With r2SCAN, we obtain for Ti3SbN (space group Imma, no. 74) a calculated band gap of 0.00 eV.
Calculations on L10 MnPt with r2SCAN yield a largest atomic magnetic moment of 4.05 μB, a spontaneous magnetization of 0.00 T, an abs(P(EF)) of 0.00 % and an energetic preference for ferromagnetism over the lowest-lying alternative ordering of -182 meV per magnetic atom. When MnPt (P4/mmm) is measured, the ordered moment is 4.3 μB (for Mn, neutron diffraction).
Calculations on Na2AgP (space group Cmcm, no. 63) with r2SCAN yield a B0 of 35 GPa.
With r2SCAN, we obtain for the (213) surface of NiRh3 (space group I4/mmm) a specific surface energy of 2.43 J/m².
Calculations on Cu5FeO8 (space group F-43m, no. 216) with r²SCAN+U yield a volume per atom of 10.1 A^3/atom.
Calculations on quaternary Heusler MnCoNiSn with r2SCAN yield a formation enthalpy of -0.21 eV/atom.
Calculations on Heusler MgNi2In (space group Fm-3m) with PBEsol yield a formation enthalpy of -0.20 eV/atom.
Calculations on the (11-20) surface of CdAlSbTe (space group R3m) with r2SCAN yield a specific surface energy of 0.14 J/m².
Calculations on ilmenite-type CuVO3 (space group R-3) with HSE06 yield a calculated Eg^dir of 1.46 eV.
With HSE06, we obtain for Mg3MoN4 (space group Pmn21, no. 31) a calculated Eg^dir of 4.33 eV and a calculated SOC-corrected band gap of 4.24 eV.
Calculations on ErMn2Ge2 (space group I4/mmm, no. 139) with r2SCAN yield a B0 of 87 GPa.
Calculations on Ag2HgGeSe3S (space group Pmn21, no. 31) with r²SCAN+rVV10 yield a formation enthalpy of -0.24 eV/atom.